Simulation summary

an adlayer of SiH on Mo(110) (1.12 nm² cell) was studied in r2SCAN+rVV10//rev-vdW-DF2 (remark: the surface itself rearranges), where its ΔEf per adsorbate at 15.2 nm^-2 vs. SiH4(g) and H2(g), mean equals -0.97 eV.

Within r2SCAN+rVV10//rev-vdW-DF2, CHC adlayer on the Ru(0001) surface (slab area 1.02 × 10⁻¹⁴ cm² per cell) (remark: lies above a mixture of thinner and denser layers in rev-vdW-DF2) is found to have a ΔEf per adsorbate at 8.8 nm^-2 vs. CH4(g) and H2(g), mean of 3.20 eV.

adsorbed NH on the Si-terminated (112) surface of tetragonal MoSi2 (slab area 1.24 × 10⁻¹⁴ cm² per cell) was studied in r2SCAN+rVV10//rev-vdW-DF2 (remark: not checked against measurements; the surface itself rearranges; at best metastable in rev-vdW-DF2; a forced packing, past saturation), where its ΔEf per adsorbate at 17.7 nm^-2 vs. NH3(g) and H2(g), mean equals 0.07 eV and its ΔEf per adsorbate at 19.4 nm^-2 vs. NH3(g) and H2(g), mean equals 0.37 eV.

the CHC(ads) layer on C49-TiSi2(021) (Si-term., a < c < b) (slab area 1.36 × 10⁻¹⁴ cm² per cell) was studied in rev-vdW-DF2 (remark: not checked against measurements; the surface itself rearranges), where its ΔEf per adsorbate at 15.5 nm^-2 vs. CH4(g) and H2(g), mean equals 3.68 eV.